MnP-type nickel monosilicide (0 0 1) surface, film thickness 5.6 Å by GGA-PBE -> workfunction 4.3 eV; vs experiment: NiSi (Pnma): work function = 4.82 eV
rocksalt yttrium(II) oxide (0 0 1) surface, film thickness 14.5 Å by LDA (remark: doubtful: it includes the strain energy of another functional's geometry) -> specific surface energy 1.2 J/m2
C, N substituting for C in a sheet, under +1.5% of biaxial strain in its plane, 3.12% N by GGA-PBEsol -> distance between the outermost atomic planes 0.000 angstrom, average distance from the dopant site to its 3 nearest neighbors 1.433 angstrom, change in the in-plane area per atom 0.000 %
Cd3WN4 [Pmn21] by GGA-PBEsol -> atomic volume 15 A^3/atom
BaNbS3 [P63/mmc], Zr substituting for Nb, 1 in 6 by vdW-DF (remark: doubtful: it includes the strain energy of another functional's geometry) -> substitutional energy -1.9 eV
BaPbS2 [R-3m, rhombohedral] by GGA-PBEsol -> atomic volume 29 A^3/atom
CsK2TeH [P4/mmm] by GGA-PBEsol -> ρ 3.402 g/cc, mean distance to the closest neighbouring atom 2.957 angstrom, average distance between K and its 2 nearest neighbours 2.710 angstrom, average distance between Cs and its 2 nearest neighbours 2.823 angstrom
In2GaP2As [P3m1, trigonal], tellurium dopant on a phosphorus site (next to 3 Ga and 1 In), 25% Te doping by LDA (VWN) -> computed occupied-unoccupied gap 0.000 eV
CaMnSi [P4/nmm, tetragonal], iron dopant on a manganese site, 25% Fe doping by RPBE -> DOS within ~0.4 eV of EF 0.649 states/eV per atom, DOS spin polarization near EF -18.97 %, net spin magnetic moment per cell 7.551 μB, largest single-site spin moment (m_max) 2.205 μB
CdSe2O5 (0 0 1) surface [C2/c, monoclinic], film thickness 7.8 Å by GGA-PBEsol -> computed direct band gap 3.208 eV
TiNbSi4 (1 1 0) surface [F222, orthorhombic], film thickness 6.3 Å by rev-vdW-DF2 -> workfunction 4.5 eV
PdNiSi2 (0 0 1) surface [P21, monoclinic], film thickness 9.3 Å by MACE-MPA-0 (machine-learned potential) -> specific surface energy 0.9 J/m2
PtNi3 (0 0 1) surface [C2/c, monoclinic], film thickness 5.5 Å by LDA (remark: doubtful: it includes the strain energy of another functional's geometry) -> specific surface energy 2.9 J/m2
Mg2Pd3O8 [P63mc, hexagonal], neutral vacant magnesium site (6-fold site), 26-atom host supercell, chemical potentials taken from the elemental phases by revPBE (remark: doubtful: it includes the strain energy of another functional's geometry) -> formation energy E_f 7.0 eV
CaCuP (11-20) surface [P63/mmc, hexagonal], film thickness 6.0 Å by GGA-PBEsol -> specific surface energy 1.3 J/m2
iron monoselenide [P4/nmm, tetragonal], 2D slab, 2L by r²SCAN (remark: doubtful) -> DOS within ~0.2 eV of EF 0.707 states/eV per atom
ordered GaP0.5As0.5 (11-20) surface [P3m1, trigonal], film thickness 7.8 Å by PBE+D4 (remark: doubtful: it includes the strain energy of another functional's geometry) -> specific surface energy 0.8 J/m2
yttrium monoaluminate [R-3c, rhombohedral] by SevenNet-0 (machine-learned potential) -> formation enthalpy -3.3 eV per atom; vs experiment: YAlO3 (perovskite, Pnma): formation enthalpy = -1813.4 kJ/mol (298 K)
Co3Ir [Pm-3m, cubic] by GGA-PBE -> DOS within ~0.4 eV of EF 1.439 states/eV per atom, DOS spin polarization near EF -29.42 %, largest single-site spin moment (m_max) 1.600 μB, isotropically averaged Drude plasma energy 6.593 eV, direction-averaged ρλ 4.831 10⁻¹⁶ Ω m², mixing energy relative to Ir and Co in the Fm-3m structure 34.22 meV/atom
ScGaO3 [C2/m] by GGA-PBE -> average electron effective mass 0.43 mₑ
In2GaAlSb4 [P3m1, trigonal], zinc dopant on an indium site (site 2 of 2), 1 out of 8 by PET-MAD-S 1.6 (machine-learned potential) -> substitutional energy 0.2 eV
lanthanum copper oxysulfide (11-20) surface [P-6m2, hexagonal], film thickness 6.0 Å by GGA-PBE -> E_vac − E_VBM 3.6 eV
A15 Ti3Ir, iron dopant on an iridium site, 1 out of 8 by GGA-PBEsol (remark: doubtful: it includes the strain energy of another functional's geometry) -> substitutional energy 2.1 eV
ordered Cd0.5Hg0.5Te, (11-20)-oriented film, thickness ≈ 9 Å, indexed as {110} in the underlying cubic cell, S substituted for the outermost Te by HSE -> computed band gap 1.3 eV
MgZn4S5 [R3m], (11-20) surface, 3.8 Å film by LDA -> E_vac − E_VBM 6.2 eV
yttrium sesquioxide (0001) surface [R-3c, rhombohedral], film thickness 5.1 Å by GGA-PBE -> specific surface energy 1.3 J/m2; vs experiment: Y2O3 (cubic, Ia-3): mean surface energy = 1.66 J/m² (surface enthalpy)
ordered Mg0.5Zn0.5F2 [Cmmm, orthorhombic] by GGA-PBE (remark: doubtful) -> hole effective mass (harmonic mean over directions) 2.829 mₑ
Rb3NaMg4F12 [Im-3m, cubic], neutral hydrogen interstitial, 40-atom host supercell, chemical potentials taken from the elemental phases by GGA-PBE -> formation energy E_f 2.7 eV
TiCoNiSi2 (1 0 0) surface [I-4m2, tetragonal], film thickness 3.6 Å by LDA -> workfunction 4.5 eV
PtPdTe4 [P21/c, monoclinic] by GGA-PBEsol -> shortest nearest-neighbor distance 2.712 angstrom
HgZnSeTe [P3m1], (11-20) surface, 6.5 Å film by GGA-PBEsol -> electron affinity (EA) 4.2 eV
ordered Cd0.5Zn0.5Te [I-42d, tetragonal] by PET-MAD-S 1.6+D3(BJ) (machine-learned potential) -> atomic volume 31 A^3/atom